Simulation summary

We ran PBE+U on Cr2LaBO6 (No. 155) (remark: not the ground state) and found that its hole conductivity effective mass (directional harmonic mean) is 1.949 m₀ and its maximum local spin moment is 2.800 μ_B.
We ran RPBE on HfZrSiGe (No. 6) and found that its volume per atom is 18.5 A^3/atom.
When Sn2Si4C5Ge (No. 156) ((0001) biaxial strain, ε = -1.5%) is calculated with PET-OMat-S (machine-learned potential), the E_strained − E_unstrained is 5.425 meV/atom and the mean in-plane normal stress in the tension-positive convention is -4.136 GPa.
When PbCdSeTe (No. 156) is calculated with revPBE+D3(BJ), the effective mass of electrons is 0.35 m₀.